We ran revPBE on Ni2CoMn (space group Pmmm, #47) (-3.6% uniaxial strain along [100]) and found that its density of states within about 0.4 eV of the Fermi level is 1.239 states/eV per atom and its largest spin moment on one atom is 2.714 μB. When CuO (copper(II) oxide) (space group Cmcm, #63) (at 1 GPa) is calculated with GGA-PBE, the density of states within about 0.4 eV of the Fermi level is 0.970 states/eV per atom and the enthalpy relative to the P63/mmc structure is -20.10 meV/atom. We ran LDA on Al4In2NSb5 (space group P3m1, #156) (at 6 GPa) and found that its density of states within about 0.4 eV of the Fermi level is 0.151 states/eV per atom. When CdAl13Co2 (space group Amm2, #38) (-0.5% biaxial strain in the (001) plane) is calculated with WC, the density of states within about 0.4 eV of the Fermi level is 0.415 states/eV per atom. We ran GGA-PBEsol on Cu2Co8TaTi (space group R3m, #160) (-2% uniaxial strain along [0001]) and found that its density of states within about 0.4 eV of the Fermi level is 1.243 states/eV per atom, its spin polarisation near the Fermi level is -47.04 %, its largest spin moment on one atom is 1.040 μB, its energy relative to the unstrained cell is 4.018 meV/atom and its uniaxial stress, positive in tension is -5.616 GPa. When cubic palladium diselenide is calculated with GGA-PBE, the density of states within about 0.4 eV of the Fermi level is 0.590 states/eV per atom. We ran GGA-PBEsol on W3Nb2TaC5 (space group Cm, #8) (+2% biaxial strain in the (010) plane) and found that its density of states within about 0.4 eV of the Fermi level is 0.404 states/eV per atom, its energy relative to the unstrained cell is 14.49 meV/atom and its mean in-plane stress, positive in tension is 10.39 GPa. We ran r²SCAN on Al8Fe4Gd (space group I4/mmm, #139) (-2.4% biaxial strain in the (001) plane) and found that its density of states within about 0.4 eV of the Fermi level is 0.471 states/eV per atom, its spin polarisation near the Fermi level is -37.96 % and its largest spin moment on one atom is 6.960 μB.